DFT results

PBE+D3 predicts that monoclinic indium(II) selenide has a volume of 27.1 Å^3/atom.
PET-MAD-S 1.6 (machine-learned potential) predicts that Pd3As (I-4, no. 82) ((001)-plane biaxial strain: +1%) has a volume of 15.4 Å^3/atom.
optB88-vdW predicts that Ga3InSe2S2 (P3m1, no. 156) ((0001)-plane biaxial strain: -2.25%) has a volume of 24.7 Å^3/atom.
MACE-MPA-0 (machine-learned potential) gives Y2La4O9 (R3, no. 146) ((0001)-plane biaxial strain: -1%) a volume of 15.6 Å^3/atom.